{"compound": "trigonal Ge2Si", "space_group": "P-3m1", "system": "(10-10) surface, 13.7 Å film, hydrogen-capped", "method": "LDA", "electron affinity [eV]": 3.81}
{"compound": "trigonal K2RbCs3Sb2", "space_group": "P3m1", "method": "PBEsol", "bulk modulus [GPa]": 11}
{"compound": "tetragonal Al2Ti", "space_group": "I41/amd", "system": "substitutional molybdenum on the aluminum site (next to 8 Al and 4 Ti), 1 in 16", "method": "MACE-MPA-0 (machine-learned potential)", "substitution energy [eV]": 0.48}
{"compound": "rhombohedral Pd2PtTe6", "space_group": "R-3", "system": "(10-11) surface, 11.3 Å film", "method": "LDA", "work function [eV]": 5.09}
{"compound": "Ga5AlN6", "space_group": "C222", "system": "neutral N vacancy (next to 4 Ga), 24-atom cell, from the pure elements", "method": "PBEsol+D3", "remark": "doubtful: it includes the strain energy of another functional's geometry", "defect formation energy [eV]": 4.09}
{"compound": "monoclinic In11Sr3", "space_group": "C2/m", "system": "substitutional lanthanum on the strontium site (12-fold site), 1 in 6", "method": "vdW-DF-cx", "remark": "doubtful: it includes the strain energy of another functional's geometry", "substitution energy [eV]": 0.10}
{"compound": "hexagonal Mn5Si3", "space_group": "P63/mcm", "system": "substitutional cobalt on the manganese site (15-fold site), 1 in 20", "method": "PBEsol", "remark": "doubtful", "density of states within about 0.4 eV of the Fermi level [states/eV per atom]": 1.128, "spin polarisation near the Fermi level [%]": -4.52, "largest spin moment on one atom [μB]": 1.323}
{"compound": "triclinic Ge6STe5", "space_group": "P1", "system": "substitutional phosphorus on the tellurium site (site 4 of 5), 1 in 10", "method": "PBEsol", "substitution energy [eV]": 0.57}